When the monoclinic AgAs2 (001) surface (P21/c, no. 14) (d_slab = 3.9 Å) is calculated with r²SCAN+D3(BJ), the surface energy per unit area is 0.74 J m⁻².
We ran PET-MAD-S 1.6 (machine-learned potential) on tetragonal NaMg2AlS4 (I-42m, no. 121) and found that its mean atomic volume is 22.8 Å³ per atom.
We ran WC on the tetragonal MgY5Sc4 (110) surface (P4/mmm, no. 123) (d_slab = 9.7 Å) and found that its DOS within ~0.2 eV of E_F is 1.939 states/eV per atom.
When neutral antisite Sc on the In sublattice in hexagonal Sc10In3Te3 (P-62m, no. 189) (supercell size: 32 atoms) is calculated with mBEEF, the DOS within ~0.4 eV of E_F is 0.871 states/eV per atom.
We ran WC on Au substituting for Pt in L12 Pt3Sn (Pm-3m) (8.33% Au) and found that its DOS within ~0.4 eV of E_F is 0.323 states/eV per atom.
We ran PBEsol+SOC on AA-stacked graphite (C) and found that its calculated highest occupied to lowest unoccupied eigenvalue gap is 0.000 eV.
When a sheet of MoTe2 (P21/m) (2 layers) is calculated with rev-vdW-DF2, the cleavage energy is 0.36 J m⁻².
We ran r²SCAN on monoclinic TiNb2C2 (C2/c, no. 15) and found that its DOS within ~0.4 eV of E_F is 0.501 states/eV per atom.
We ran PBEsol on the (001) surface of CeSb (Fm-3m) (12.5 Å film) and found that its DOS within ~0.2 eV of E_F is 4.612 states/eV per atom, its spin polarisation of the electronic states near the Fermi level is 90.88 % and its largest on-site spin moment is 0.781 μB.
When PtCu6 (I4/mmm) is calculated with MEAM (force field) (remark: doubtful: it relaxed to a cell whose proportions differ from the given one's by over 8%), the elastic stiffness c44 is 82.34 GPa, the Poisson's ratio (Hill) is 0.349, the longitudinal sound velocity v_l (polycrystalline) is 4.501 km s⁻¹, the polycrystalline transverse sound velocity is 2.166 km s⁻¹ and the Debye temperature from elastic constants is 313.4 K.
We ran SevenNet-l3i5 (machine-learned potential) on monoclinic Mo2AsS2 (P21/m, no. 11) and found that its mean atomic volume is 17.2 Å³ per atom.
We ran r²SCAN on the monoclinic Co2V2O7 (010) surface (C2/m, no. 12) (d_slab = 8.5 Å) (remark: doubtful: the cell isn't fully relaxed) and found that its E_vac − E_CBM is 5.01 eV.
When neutral interstitial H in rhombohedral Rb2ScInCl6 (R-3, no. 148) (supercell size: 30 atoms) is calculated with PBEsol (remark: doubtful), the calculated largest spacing between adjacent energy levels near the Fermi level is 1.246 eV.
We ran r²SCAN on neutral antisite Ga on the Y sublattice in trigonal SrYZn2Ga2 (P-3m1, no. 164) (vs. pure elements, 24 atoms/cell) and found that its formation energy is 2.80 eV.
When ZrTiVN4 (Cmc21) is calculated with GFN1-xTB (tight binding) (remark: doubtful: it relaxed to a cell whose proportions differ from the given one's by over 8%), the mixing enthalpy with respect to Cmcm ZrTi2N4 and Cmcm ZrV2N4 is -33.64 meV/atom.
When As substituting for S in tetragonal Tl2HSI (P4mm, no. 99) (1-in-6 replacement) is calculated with PBEsol (remark: doubtful), the net spin magnetization integrated over the cell is 0.333 μB and the largest on-site spin moment is 0.056 μB.